r2SCAN predicts that Ag₃PO₄ (space group No. 161) has a me* (DOS) of 0.55 m_e, an effective conduction band density of states (300 K) of 1e+19 cm^-3, an energy difference between the first and second conduction bands of 3.23 eV, an effective mass of a hole (m*h) of 2.0 m_e, a valence-band density-of-states effective mass of 4.4 m_e and an effective density of states in the valence band at 300 K of 2.3e+20 cm^-3.
r2SCAN gives gold indium sulfide (AuInS₂) (space group No. 13) a me* (DOS) of 0.38 m_e, an effective conduction band density of states (300 K) of 6e+18 cm^-3, an energy difference between the first and second conduction bands of 0.06 eV, an effective mass of a hole (m*h) of 0.58 m_e, a valence-band density-of-states effective mass of 0.79 m_e and an effective density of states in the valence band at 300 K of 1.8e+19 cm^-3.